DFT results

crystal & space group & case & method & remark & result \\
\hline
Al$_3$O$_3$N (amorphous) & - & one N2 molecule & r2SCAN on r2SCAN+rVV10 geometries & not checked against measurements; a learned potential made the glass; for the intact gas, which may also react with the glass; in some cells the gas is partly an ion, which semilocal DFT favours, or one of the path's saddles is unconfirmed, so the barrier may be too low, or a lower path may be missing & barrier to permeation (highest point of the easiest path through the glass, relative to the free gas, median over 5 cells) 5.25 eV; barrier to diffusion (highest point of the easiest path through the glass, relative to the lowest site, median over 5 cells) 3.14 eV \\
monoclinic ordered Ga$_{0.125}$Al$_{0.875}$N & Cm, No. 8 & platinum at the gallium position, atomically ordered alloy & r2SCAN & - & distance from the Pt atom to its nearest neighbour, N (charge 0) 2.11 Å; displacement of the Pt atom from the lattice site (charge 0) 0.05 Å; distance from the Pt atom to its nearest neighbour, N (charge -1) 2.06 Å; displacement of the Pt atom from the lattice site (charge -1) 0.29 Å; distance from the Pt atom to its nearest neighbour, N (charge -2) 2.06 Å; displacement of the Pt atom from the lattice site (charge -2) 0.50 Å \\
reaction NiCp2* + H* → Ni(Cp)* + CpH* on Ni/Si-terminated NiSi(111) precovered with 2.6 H per nm² & - & simulation cell of 1.54 nm² in the surface plane & RPBE//rev-vdW-DF2 & the layer rearranges into a higher form than its reference, and a lower one may exist; the path may rise further; the barrier may be too low, as DFT didn't follow the whole path; only an estimate, as no saddle converged & activation barrier from the separately adsorbed reactants 0.95 eV \\
hydroxylated In$_2$O$_3$ (bixbyite) (111), 3.4 bridging OH/nm^2 & - & reaction O-Sn(tBu)(NMe2)2* + H2O → O-Sn(tBu)(NMe2)(OH)* + HNMe2 (co-reactant's ligand exchange; following O-H* + Sn(tBu)(NMe2)3 → O-Sn(tBu)(NMe2)2* + HNMe2; the grafted Sn is bonded to one O of the surface), 1.78 nm² slab cell & r2SCAN+rVV10 & - & zero-point correction to the activation barrier (from the adsorbed state) -0.10 eV; zero-point correction to the transition-state energy (relative to the separated reactants) -0.02 eV; zero-point correction to the adsorption energy before reaction 0.08 eV; zero-point correction to the reaction energy (from the separated reactants to the separated products) 0.11 eV \\
monoclinic HfO2 & P21/c & Ba on Hf's site next to Ta on Hf's site, net spin 0 μB at charge +1 and 1 μB at charge 0 & HISS + one-dimensional multiphonon theory with HSE06 coupling & a lower electronic state was found; one charge is never the lowest (negative U); the carrier changes its orbital on the way; the host also self-traps holes; such values missed their lab check badly, and real capture can be far faster & direct multiphonon capture cross-section at 300 K (hole capture at charge 0) 3.3e-17 cm² \\
4H-SiC & - & pair made of boron at the silicon position and magnesium at the silicon position, kk configuration on Si sites, total magnetic moment 1 μ_B for q = -2 and 0 μ_B for q = -3, metastable configuration for q = -3 & DD-r2SCAN & the pair isn't bound at some charges; such values missed their lab check & emission width at 0 K (electron capture at charge -2) 0.46 eV; emission width at 0 K (hole capture at charge -3) 0.43 eV \\
an extra Al atom in amorphous La2Hf2O7 & - & charge +3, mean over cells & HSE06 on r2SCAN geometries & not checked against measurements; a learned potential made the glass; a lower path may be missing & barrier to migrate 10 Å from its lowest site 3.02 eV \\
amorphous Ga-Zn-O with Ga:Zn = 1:1 & - & Zn atom (bonded to 4 O; 2.53 Å from the defect) (the higher in coupling of 2 such) at an O vacancy holding two H (charge +2; as one H on metal and a hydroxyl; the missing O was bonded to 1 Ga and 2 Zn; nearest metals Ga at 1.7 Å, Zn at 2.1 Å, Zn at 2.1 Å, Zn at 2.9 Å and Zn at 3.8 Å) & r2SCAN & such values missed their lab check; a learned potential made the glass & quadrupole coupling C_Q of ⁶⁷Zn -20.9 MHz; field-gradient asymmetry η 0.56 \\
reaction AlH(acac)* → AlH* + acac* on Al/Cu-terminated η2-CuAl(001) (axes b < c < a) & - & acac: acetylacetonate & harmonic transition-state theory on rev-vdW-DF2 & this method missed its lab check on barriers; a much lower path may exist; DFT didn't follow the whole path & log10 of the forward rate constant in s⁻¹ (200 °C) -2.0; log10 of the forward rate constant in s⁻¹ (300 °C) 1.0; log10 of the forward rate constant in s⁻¹ (400 °C) 3.1; log10 of the backward rate constant in s⁻¹ (300 °C, per site at unit coverages) 6.7 \\
bare ZnS(110) (zinc-blende phase) & - & etch step Br2(g) → Br (on 1 S) + Br (on 2 Zn) (Br2 breaking its Br-Br bond), lateral cell area of 1.22 nm² & transition-state theory on HSE06-D3(BJ)//r2SCAN+rVV10 & not checked against measurements; a lower path may exist & log10 of the rate constant of crossing the barrier in s⁻¹ (from the adsorbed state, 25 °C) 7.6; log10 of the rate constant of crossing the barrier in s⁻¹ (from the adsorbed state, 250 °C) 9.8; log10 of the rate constant of crossing the barrier in s⁻¹ (from the adsorbed state, 600 °C) 11.0 \\
amorphous mixed oxide of indium, gallium and zinc in the atomic proportions 1:4:1 & - & Ga atom (bonded to 5 O; 3.53 Å from the defect) at an O vacancy holding one H (charge +1; as H on metal; the missing O was bonded to 1 In, 2 Ga and 1 Zn; nearest metals Ga at 1.8 Å, Zn at 2.1 Å, Ga at 2.3 Å, In at 2.4 Å and Ga at 3.5 Å) & HSE06 on r2SCAN geometries & such values missed their lab check; a learned potential made the glass & quadrupole coupling C_Q of ⁷¹Ga 11.9 MHz \\
8-formula-unit KTaO$_3$ perovskite supercell with 1 Nb substituted for Ta & - & stress-free, space group Pm-3m, pseudocubic axes a ≤ b ≤ c, single domain at 0 K and fixed strain & LDA & the same calculation in r2SCAN+rVV10 missed its lab check; functionals disagree on whether it's polar; the soft mode is very sensitive to the pseudopotentials & permittivity between fields of ±1 MV/cm (along c) 144; polarization induced by 1 MV/cm (along c) 12.68 μC/cm²; energy density stored at 1 MV/cm (along c) 4.64 J/cm³ \\